InP (F4̄3m, No. 216), substitutional Cu on the In site at the In core of the undissociated 60° dislocation, Burgers vector 1/2⟨110⟩, line along ⟨110⟩, glide plane (111), core structure: glide set, with a 5/7 ring and a single period, one defect per 16.7 Å of line / r²SCAN / dNN(Cu) at the dislocation core, q = 0: 2.14 Å / Löwdin Q(Cu), core site, charge state 0: 0.63 e / distance of the lowest-energy site from the dislocation core centre, charge state 0: 1.5 Å / excess Voronoi volume, in the undecorated dislocation core, of the lowest-energy site for defect charge 0: 22.7 %